Ti2AlC (P6_3/mmc), La_Ti / r2SCAN / Bader charge on La: 1.18 e / atomic magnetic moment of lanthanum: 0 μB / defect relaxation volume: 16.1 Å^3 / nearest La–C separation: 2.63 Å / nearest La–Al separation: 3.01 Å / nearest La–Ti separation: 3.21 Å
OsAl (Pm-3m), La_Os / r2SCAN / Bader charge on La: 0.76 e / atomic magnetic moment of lanthanum: 0 μB / defect relaxation volume: 17.2 Å^3 / nearest La–Al separation: 2.84 Å / nearest La–Os separation: 2.96 Å
La atom occupying an Nb site in amorphous NbN, avg. over sites / r2SCAN (remark: a learned potential made the glass) / Bader charge on the La atom: 1.47 e / volume of the Bader basin of La: 17.2 Å^3 / on-site magnetic moment of La: 0 μB / distance from La to its nearest neighbor: 2.35 Å
vanadium mononitride (P-6m2), La diffusion via vacancies, on the V sublattice, in a pair with one V vacancy / r2SCAN (remark: a structure wasn't relaxed in its final electronic state) / Bader charge of La in the lowest-energy configuration: 1.52 e / magnetic moment of the lanthanum atom in the minimum-energy configuration: 0.03 μB / defect relaxation volume in the ground state: 13.8 Å^3 / minimum La-N distance in the ground state: 2.20 Å / minimum La-V distance in the ground state: 2.85 Å